Simulation summary

orthorhombic WRuIr<sub>2</sub> in #25, uniaxial ε_[001] = +2%, ε<sub>⊥</sub> = 0 by CHGNet 0.3.0 (machine-learned potential) => strain energy per atom 7.110 meV/atom, axial stress under uniaxial loading (tensile positive) 7.468 GPa
chalcopyrite CuGaSe2 in I-42d, +1.5% biaxial strain in the (001) plane, other dimensions held by PET-OMat-S (machine-learned potential) => strain energy per atom 4.037 meV/atom, ⟨σ<sub>∥</sub>⟩ (tension positive) 1.839 GPa
trigonal HfMoCN in #156, -3% isotropic strain within the (0001) plane by PET-OMat-S (machine-learned potential) => strain energy per atom 43.63 meV/atom, ⟨σ<sub>∥</sub>⟩ (tension positive) -21.38 GPa
hcp Ru in P63/mmc, +0.75% biaxial strain in the (10-10) plane by GFN1-xTB (tight binding) => strain energy per atom 2.544 meV/atom, ⟨σ<sub>∥</sub>⟩ (tension positive) 3.536 GPa
tetragonal TiCu in #129, -4.5% isotropic strain within the (001) plane by EAM (force field) => strain energy per atom 12.42 meV/atom, ⟨σ<sub>∥</sub>⟩ (tension positive) -2.426 GPa
monoclinic hafnium tetrachloride in #13, under uniaxial strain of -3% in the [001] direction by PBE+D3(BJ) => strain energy per atom 2.954 meV/atom, axial stress under uniaxial loading (tensile positive) -1.043 GPa
orthorhombic lead sesquioxide in #63, under uniaxial strain of +2% in the [100] direction by PBE+D3 => strain energy per atom 3.474 meV/atom, axial stress under uniaxial loading (tensile positive) 3.398 GPa
Si2GeO6 in C222, -1.5% biaxial strain in the (100) plane by CHGNet 0.3.0 (machine-learned potential) => strain energy per atom 3.204 meV/atom, ⟨σ<sub>∥</sub>⟩ (tension positive) -2.210 GPa
tetragonal CoNi<sub>4</sub>Si<sub>10</sub> in #87, -2% isotropic strain within the (001) plane by GFN1-xTB (tight binding) => strain energy per atom 0.096 meV/atom, ⟨σ<sub>∥</sub>⟩ (tension positive) 0.780 GPa
Ba2TiSnO6 in Amm2, +1.6% uniaxial strain along [100] by rigid-ion Morse (force field) (remark: doubtful) => strain energy per atom 1.840 meV/atom, axial stress under uniaxial loading (tensile positive) 2.680 GPa
GeSi15 in P3m1, +2.4% shear strain between [0001] and [11-20] by Tersoff (force field) => strain energy per atom 1.668 meV/atom, σ<sub>shear</sub> 1.102 GPa
InVC2 in R3m, +4.5% biaxial strain in the (11-20) plane, other dimensions held by PET-OMAD-S (machine-learned potential) => strain energy per atom 51.72 meV/atom, ⟨σ<sub>∥</sub>⟩ (tension positive) 12.20 GPa
trigonal Al<sub>3</sub>PAs<sub>2</sub> in #156, +1.5% isotropic strain within the (0001) plane by PBEsol => strain energy per atom 4.956 meV/atom, ⟨σ<sub>∥</sub>⟩ (tension positive) 2.397 GPa
rhombohedral Zr<sub>2</sub>WSiO<sub>8</sub> in #160, uniaxial ε_[0001] = +2.25%, ε<sub>⊥</sub> = 0 by r²SCAN => strain energy per atom 5.624 meV/atom, axial stress under uniaxial loading (tensile positive) 3.316 GPa
trigonal Ta<sub>2</sub>W<sub>3</sub>MoN<sub>6</sub> in #156, +3% biaxial strain in (11-20), no Poisson relaxation by PET-OMat-S (machine-learned potential) => strain energy per atom 41.60 meV/atom, ⟨σ<sub>∥</sub>⟩ (tension positive) 16.98 GPa
Se in P3121, +1.5% biaxial strain in the (0001) plane by PET-OMat-S+D3(BJ) (machine-learned potential) => strain energy per atom 1.023 meV/atom, ⟨σ<sub>∥</sub>⟩ (tension positive) 0.432 GPa